Calculated properties

Compound, Space group, System, Theory, Remark, Result
monoclinic HfO2, P21/c, "C on O's site, on the O site with 3 Hf neighbours at a mean 2.08 Å, net spin 0 μB at charge +4 and 1 μB at charge +3, in a metastable form at charge +4", DD-r²SCAN, it has rearranged away from the named sites; such values missed their lab check, "relaxation energy (charge +4, from the geometry of charge +3) 1.43 eV; Huang Rhys factor (charge +4, from the geometry of charge +3) 38; effective phonon energy (charge +4, along the +4/+3 configuration coordinate) 33 meV; relaxation energy (charge +3, from the geometry of charge +4) 1.42 eV; Huang Rhys factor (charge +3, from the geometry of charge +4) 38; effective phonon energy (charge +3, along the +4/+3 configuration coordinate) 33 meV"
β-Si3N4, P63/m, "B on Si's site next to interstitial H, net spin 0 μB at charge 0 and 1 μB at charge -1, in a metastable form at charge -1", hybrid DFT (HSE06), it has rearranged away from the named sites; one charge is never the lowest (negative U); such values missed their lab check, "relaxation energy (charge 0, from the geometry of charge -1) 1.46 eV"
alpha-quartz SiO2, "P3_221, #154", "substitutional Be impurity at the Si site, net spin 1 μB at charge -1 and 0 μB at charge -2", DD-r²SCAN, such values missed their lab check, "relaxation energy (charge -1, from the geometry of charge -2) 1.53 eV; Huang Rhys factor (charge -1, from the geometry of charge -2) 30; effective phonon energy (charge -1, along the -1/-2 configuration coordinate) 44 meV; relaxation energy (charge -2, from the geometry of charge -1) 1.90 eV; Huang Rhys factor (charge -2, from the geometry of charge -1) 27; effective phonon energy (charge -2, along the -1/-2 configuration coordinate) 65 meV"
diamond cubic Si, -, "F interstitial defect neighboring a lattice vacancy, net spin 0 μB at charge +1 and 1 μB at charge 0", HISS, such values missed their lab check, "relaxation energy (charge +1, from the geometry of charge 0) 0.31 eV; relaxation energy (charge 0, from the geometry of charge +1) 0.01 eV"
4H-SiC, -, "substitutional Ca impurity at the Si site, on the quasi-cubic site of Si, net spin 2 μB at charge 0 and 1 μB at charge -1", hybrid DFT (HSE06), the spin is unsure; such values missed their lab check, "relaxation energy (charge 0, from the geometry of charge -1) 0.36 eV; Huang Rhys factor (charge 0, from the geometry of charge -1) 6.5; effective phonon energy (charge 0, along the 0/-1 configuration coordinate) 47 meV; relaxation energy (charge -1, from the geometry of charge 0) 0.39 eV; Huang Rhys factor (charge -1, from the geometry of charge 0) 6.8; effective phonon energy (charge -1, along the 0/-1 configuration coordinate) 49 meV"